Computed values

compound & symmetry & system & functional & remark & result \\
\hline
hydroxylated wurtzite ZnO(0001) (5.6 bridging OH/nm²) & - & surface Zn atom (bonded to 3 O, and to C of the adsorbate; 1.2 Å below the adsorbate-free surface's top heavy atom) beside intact adsorbed acetylacetone (enol), areal coverage of 0.92 per square nanometer & PBEsol ΔSCF on r2SCAN+rVV10 geometries & the slab has an unscreened polarization field; the slab's own field lowers the top's lines by roughly 0.2 eV against the substrate's; its calibration, in a metal, may not carry over; at best metastable, as a reacted form is lower; a bond of the surface opens & core-level Zn 2p3/2 binding energy (from the vacuum level of the adsorbate-free surface, calibrated to one measured line) 1024.35 eV \\
Si & Fd-3m, No. 227 & Pb_Si at the 90° Shockley partial, Burgers vector 1/6⟨112⟩, line along ⟨110⟩, glide plane (111), core structure: glide set, with the single-period reconstruction, one defect per 15.4 Å of line & HSE06 on r2SCAN geometries & not checked against measurements & most stable charge state (at the core, Fermi level at mid-gap) 0.00 e; most stable charge state (in the bulk, Fermi level at mid-gap) 0.00 e \\
InP(110) (clean surface) & - & etch step *PH + HCl(g) → Cl (on 1 In) + *PH-H (HCl splitting its H-Cl bond; once the site has reacted with 1 HCl), periodic slab with a lateral area of 1.47 nm² & rev-vdW-DF2//r2SCAN+rVV10 & not checked against measurements; a barrierless path may exist & activation barrier (from the adsorbed state) 0.78 eV; transition-state energy (relative to the separated reactants) -0.02 eV; reverse barrier 0.48 eV \\
transition state of the gas-phase reaction CoCp2 + Si(OH)3(Si(OH)3) → Co(Si(OH)3)Cp + Si(OH)3(cyclo[CHCHCHCHCH]) & - & quartet path; second reactant: a molecular model of an oxygen vacancy, which is an Si-Si bond; surface modeled: silica & ωB97X-D3(BJ) & another of the model's groups binds in the highest saddle, which may lie too low & magnitude of the imaginary frequency 109 cm-1; Co-Si distance (additional bond between the two reactants) 2.67 Å; Co-Si Mayer bond order (additional bond between the two reactants) 0.31; total Hirshfeld charge on the first reactant's atoms 0.21 e; net spin population on the first reactant's atoms 2.89 \\
homogeneous gas reaction in which CoCl2 oxidatively adds CH3OH to afford CoH(CH3O)Cl2 & - & - & r2SCAN-D4 on a saddle from the learned potential OrbMol-v2 & not checked against measurements; DFT didn't confirm this saddle & transition-state electronic energy relative to the separated reactants (quartet path) 130.1 kJ/mol \\
aqueous conversion of [Pb(C3H3O4)(H2O)3]⁺ (roughly square pyramidal, singlet, ligand bound by 2 carboxyl O, protonated at carboxyl O) to [Pb(C3H3O4)(H2O)2]⁺ (seesaw, singlet, ligand bound by 2 carboxyl O, protonated at carboxyl O) & - & balanced by liquid water; ligand, in any protonation state: malonate & PBE0-D3(BJ)/SMD//B3LYP-D4 with no outer waters & not checked against measurements & standard Gibbs energy change at 25 °C -1.4 kJ/mol \\
wurtzite GaN & P6_3mc, No. 186 & As_i, defects of charge +3, no scattering by free electrons or holes, mean over crystal directions & r2SCAN + T-matrix and Boltzmann transport & this method missed its lab check on dopants that give free carriers; the defect's scattering is probably a little low & lattice thermal conductivity at 300 K (1e17 defects/cm³) 239 W/(m K); lattice thermal conductivity at 300 K (1e18 defects/cm³) 228 W/(m K); lattice thermal conductivity at 300 K (1e19 defects/cm³) 169 W/(m K); lattice thermal conductivity at 300 K (1e20 defects/cm³) 67.2 W/(m K) \\
In2O3 (amorphous) & - & O atom (neighbours In at 2.01 Å (which has 6 O), In at 2.10 Å (5 O), In at 2.14 Å (6 O)), sample 5, generated by quenching, no defect introduced, smeared by 1 eV, energy axis anchored to the peak position measured for ZnO & r2SCAN with a full core hole & such values missed their lab check; a learned potential made the glass & onset of the O K-edge absorption (where the cross-section reaches 0.25 Mb) 531.46 eV; centroid of the O K-edge absorption (over 528 to 548 eV) 538.19 eV; peak energy of the O K-edge absorption (1st of 2 peaks) 533.7 eV; peak energy of the O K-edge absorption (2nd of 2 peaks) 536.2 eV \\
beta-Si3N4 & P6_3/m, No. 176 & Al_Si-Hf_Si pair, charge 0, spin 1/2, about Cs symmetry, nucleus: N with 3 Si at 1.75 to 1.77 Å, 2.83 Å from the atom with the most spin, mean of 2 alike & HSE & - & principal ¹⁴N hyperfine value (smallest in size) 2.21 MHz; principal ¹⁴N hyperfine value (middle in size) 2.21 MHz; principal ¹⁴N hyperfine value (largest in size) 19.7 MHz; core-polarization part of the isotropic ¹⁴N hyperfine coupling -5.71 MHz \\
bilayer of a-Al2O3 on top of a-InGaZn4O7 & - & Zn atom (bonded to 3 O at 1.86 to 1.93 Å; 2.6 Å from the defect's centre; 1.1 Å into the amorphous InGaZn4O7 from the interface) at an O vacancy (charge +2; 2.2 Å into the amorphous InGaZn4O7 from the interface) in a stack & HSE06 ΔSCF & atoms' shifts narrowly missed their lab check; one small model of the interface & core-level Zn 2p binding-energy shift (relative to the mean line inside the amorphous InGaZn4O7 without the defect) 1.63 eV \\
low-cristobalite SiO2 (101) facet terminated by single silanols at 4.9/nm² & - & Sr atom (in C10H15Sr; bonded to 5 C, and to 4 O of the surface) of reacted Sr(C5Me5)2 (split into C10H15Sr (on O) and C10H16 (with H from the slab, with no bond to the surface)), areal coverage of 0.61 per square nanometer & PBEsol ΔSCF on r2SCAN+rVV10 geometries & its lab check passed, but had no case like this; its calibration, in a metal, may not carry over; other products may be lower & core-level Sr 3d5/2 binding energy (from the vacuum level of the adsorbate-free surface, calibrated to one measured line) 138.48 eV \\
organosilicate glass (SiCOH) with CH3/Si = 1/3 (Si30C10O55H30 model) & - & reaction Si-CH3 + HBr → Si-Br + CH4 of one molecule with one Si-CH3 bond, attack at the Si of one SiO3C1 unit, 1.84 Å bond picked for low final-state energy, leaving C attached to 3 H and 1 Si at 111°, 111° and 111° to this bond & transition-state theory on r2SCAN+rVV10 & not checked against measurements; the glass is a bond-switching model; no tunnelling or back reaction & log10 of the prefactor in s⁻¹ (including the zero-point term, 25 °C) 11.2; log10 of the rate constant in s⁻¹ (once the molecule is beside the bond, 400 °C) -3.8; log10 of the rate per bond in s⁻¹ (in equilibrium with the gas at 1 bar, 400 °C) -7.6; log10 of the prefactor in s⁻¹ (including the zero-point term, 400 °C) 11.5; log10 of the rate constant in s⁻¹ (once the molecule is beside the bond, 900 °C) 2.8; log10 of the rate per bond in s⁻¹ (in equilibrium with the gas at 1 bar, 900 °C) -2.1 \\
α-Al2O3 & R-3c & Au on Al's site, net spin 2 μB at charge 0 and 1 μB at charge -1 & r2SCAN + one-dimensional multiphonon theory with HSE06 coupling & other routes probably dominate; depends on where the coupling is taken; such values missed their lab check badly, and real capture can be far faster & direct multiphonon capture cross-section at 300 K (hole capture at charge -1) 1.6e-21 cm² \\
V_O–N complex near the a-HfO2/a-InGa3Zn2O8 interface & - & at a depth of 5.8 Å in amorphous HfO2 from interface 1 & HISS & one site in one model; a lower structure may be missing; includes a wider rearrangement of the stack; not checked against measurements & passivation reaction energy (negative if exothermic) exchanging atoms with N2 molecules (Fermi level at mid-gap of amorphous InGa3Zn2O8) 0.43 eV; passivation reaction energy (negative if exothermic) from NH3, releasing 3/2 H2 (Fermi level at mid-gap of amorphous InGa3Zn2O8) 1.65 eV \\
amorphous indium gallium zinc oxide with an atomic ratio of In:Ga:Zn = 1:2:1 & - & O atom (bonded to 1 In and 3 Ga; 3.86 Å from the defect) at interstitial H (charge -1; as a hydroxyl; nearest metals Ga at 2.5 Å, Ga at 2.5 Å, Ga at 2.8 Å, In at 2.8 Å and In at 3.0 Å) & r²SCAN & not checked against measurements; a learned potential made the glass; it may ionize in a larger cell; metals trap two of the electrons, and in HSE06 such forms are almost never as stable as charge +1; includes a lasting rearrangement of the glass; without the cell's charged background, about 0.2 eV higher per unit of positive charge; with the core hole its sign may differ & initial-state O 1s binding-energy shift (relative to its element's mean in the defect-free film) 0.38 eV; initial-state O 1s binding-energy shift (relative to the same atom without the defect) -0.03 eV \\
aqueous cleavage of the Si-O bond of Si(CH3)2-O in the ring Si(CH3)2O(SiH2O)3 (a cluster model of a low-k organosilicate) by water & - & competing associative path, not the lowest found, 3 extra explicit waters, pure water & ωB97M-V/C-PCM//B3LYP-D4 & this method missed its lab check & Gibbs energy barrier at 25 °C (largest rise from the reactants or any minimum reached first) 149.8 kJ/mol \\
amorphous indium gallium zinc oxide with an atomic ratio of In:Ga:Zn = 2:3:1 & - & Ga atom (bonded to 6 O; to 5 O without the defect; 2.54 Å from the defect) at interstitial H (charge +1; as a hydroxyl; nearest metals Ga at 2.5 Å, Zn at 2.6 Å, Zn at 2.8 Å, In at 2.9 Å and In at 2.9 Å) & HSE06 on r2SCAN geometries & such values missed their lab check; a learned potential made the glass & quadrupole coupling C_Q of ⁷¹Ga -24.2 MHz \\
Mg_3 on hydroxylated m-HfO2(-111) (2.3 terminal and 2.3 bridging OH groups per nm²) & - & prior to any reaction with the substrate & rev-vdW-DF2 & the same calculation in r2SCAN+rVV10 missed its lab check & energy of the heaped or upright form less the flat-lying form 0.58 eV \\
MgZnSe2 & P-4m2, No. 115 & Ir_Mg, atomically ordered alloy & DD-RSH-CAM & spin-orbit coupling matters here, and is left out; less sure for a partly filled d or f shell & transition level above valence band (+2/+1) 0.58 eV; transition level below conduction band (+2/+1) 3.18 eV; transition level above valence band (+1/0) 1.16 eV; transition level below conduction band (+1/0) 2.59 eV; transition level above valence band (0/-1) 3.04 eV; transition level below conduction band (0/-1) 0.71 eV \\
third transition state in the aqueous cleavage of the Zr-O bond of Zr(OSiH3)2(OH)-OSiH3 (a cluster model of a silicate of Zr) by HF & - & 3 further explicit waters, etchant at 1 mol/L, a path on which the metal first binds the new group; at this point: Zr-O breaks & ωB97M-V/SMD//B3LYP-D4 & - & intrinsic atomic orbital charge on the central Zr 1.82 e; intrinsic atomic orbital charge on the leaving O -0.89 e \\
wurtzite AlN & P6_3mc, No. 186 & Ca_Al-Ge_Al pair, charge +1, spin 1/2, about C1 symmetry, nucleus: Al with 4 N at 1.86 to 1.94 Å, 1.94 Å from the atom with the most spin & PBEsol on HSE06 geometries & - & quadrupole coupling eQVzz/h of ²⁷Al 8.08 MHz; net spin on the atom (in its Voronoi cell) 0.001 electrons \\
amorphous indium gallium zinc oxide with an atomic ratio of In:Ga:Zn = 4:2:3 & - & O atom (bonded to 2 In and 2 Zn; 3.59 Å from the defect) at an O vacancy with one H 2.2 Å away (charge -1; as H on metal; the missing O was bonded to 2 In and 2 Ga; the metals nearest to the vacant site are In at 1.5 Å, Zn at 1.7 Å, In at 2.3 Å, Ga at 2.8 Å and Ga at 3.7 Å) & r²SCAN & not checked against measurements; a learned potential made the glass; metals trap two of the electrons, and in HSE06 such forms are almost never as stable as charge +1; without the cell's charged background, about 0.2 eV higher per unit of positive charge; with the core hole its sign may differ & initial-state O 1s binding-energy shift (relative to its element's mean in the defect-free film) -0.04 eV; initial-state O 1s binding-energy shift (relative to the same atom without the defect) -0.09 eV \\
the aqueous equilibrium [Y(H2O)8]³⁺ + C10H12N2O8⁴⁻ ⇌ [Y(C10H12N2O8)(H2O)2]⁻ + 6 H2O & - & ligand, in any protonation state: ethylenediaminetetraacetate & LC-ωPBE-D3(BJ)/SMD//B3LYP-D4 with no outer waters & the same calculation in ωB97M-V/SMD missed its lab check; the method's mean absolute error on like measurements is 10.4 log units & log10 of the binding constant at 25 °C 52.4 \\
reaction H2O* + O* → 2 OH* on Al/Rh-terminated RhAl(110) precovered with 6.9 Al(CH3) per nm² & - & simulation cell of 1.01 nm² in the surface plane & rev-vdW-DF2 & this method missed its lab check on clean surfaces' barriers; the surface itself rearranges; the layer rearranges into a higher form than its reference, and a lower one may exist; it binds differently on the clean surface & energy of the transition state less that on the clean surface, both relative to the gas 1.89 eV \\
amorphous Ga-Zn oxide (Ga:Zn = 5:1) & - & metal with a share of the trapped electrons at interstitial H (charge -1; with two electrons trapped on metals) & LAK ΔSCF on r2SCAN geometries & not checked against measurements; a learned potential made the glass; without the cell's charged background, about 0.2 eV higher per unit of positive charge; some sites may ionize in a larger cell; most sites include a lasting rearrangement of the glass & core-level Zn 2p binding-energy shift (relative to its element's mean in the defect-free film, mean over 9 sites where that is Zn) -0.13 eV; core-level Zn 2p binding-energy shift (relative to its element's mean in the defect-free film, lowest of 9 sites where that is Zn) -0.74 eV; core-level Zn 2p binding-energy shift (relative to its element's mean in the defect-free film, highest of 9 sites where that is Zn) 0.77 eV \\
reaction SiH4* + Cl* → SiH3* + HCl* on Si-terminated Mo5Si3(110) & - & - & rev-vdW-DF2 & not checked against measurements & reaction energy (each species adsorbed separately) 1.19 eV \\
diffusion of the pair of substitutional Cl and a vacancy on N sites along the (10-12) twin boundary in WC-type TaN & - & - & RPBE & not checked against measurements; not relaxed in its magnetic state & migration barrier in the easiest direction minus the bulk's -0.61 eV; migration barrier in the easiest direction minus the bulk's, plus the segregation energy -4.88 eV \\
Ga2O3 (amorphous) & - & O atom (bonded to 3 Ga; 3.90 Å from the defect) at interstitial H (charge -1; as H on metal; nearest metals Ga at 1.5 Å, Ga at 2.5 Å, Ga at 2.8 Å, Ga at 3.0 Å and Ga at 3.2 Å) & r²SCAN & such values missed their lab check; a learned potential made the glass; usually not the lowest form at this charge; includes a lasting rearrangement of the glass & quadrupole coupling C_Q of ¹⁷O 5.47 MHz; field-gradient asymmetry η 0.48 \\
gaseous Pd(OAc) & - & name: (acetato)palladium & G0W0@ωB97X-D3(BJ)//ωB97X-D3(BJ) & not checked against measurements & binding energy of occupied level 13 (counted from the highest, with levels of like energy grouped) 13.6 eV; binding energy of occupied level 14 (counted from the highest, with levels of like energy grouped) 14.2 eV; binding energy of occupied level 15 (counted from the highest, with levels of like energy grouped) 15.6 eV; binding energy of occupied level 16 (counted from the highest, with levels of like energy grouped) 15.8 eV; binding energy of occupied level 17 (counted from the highest, with levels of like energy grouped) 16.0 eV; binding energy of occupied level 18 (counted from the highest, with levels of like energy grouped) 17.8 eV \\
reaction Rh(cyclo[CH2CH2CHCHCH2CHCHCH])(EtCp)* → Rh(EtCp)* + cyclo[CH2CH2CHCHCH2CHCHCH]* on Rh(100) & - & - & harmonic transition-state theory on optB88-vdW//rev-vdW-DF2 & the same calculation in rev-vdW-DF2 missed its lab check on barriers; close to its periodic image, so may depend on the cell's size; the barrier may be far too high, as the path may not begin at the reactant's lowest pose; the path may not begin at the reactant's pose; DFT didn't follow the whole path; the saddle is mainly another motion than the bond's breaking & log10 of the backward rate constant in s⁻¹ (300 °C, per site at unit coverages) 1.1 \\
formation of [Zn(C6H18N4)(H2O)2]²⁺ from [Zn(H2O)6]²⁺ and C6H18N4 with release of 4 H2O in aqueous solution & - & ligand, in any protonation state: triethylenetetramine & PBE0-D3(BJ)/SMD//B3LYP-D4 with no outer waters & the same calculation in ωB97M-V/SMD missed its lab check; the method's mean absolute error on like measurements is 10.0 log units & log10 of the binding constant at 25 °C 26.7 \\
HCOO on Ru(0001) with 9.8 preadsorbed O atoms per nm² & - & simulation cell of 1.02 nm² in the surface plane & r2SCAN+rVV10//rev-vdW-DF2 & the same calculation in rev-vdW-DF2 missed its lab check on clean surfaces & formation energy (against H2O(g), CH4(g) and H2(g)) 0.97 eV; change in adsorption energy from the clean surface (positive if weaker) 0.24 eV \\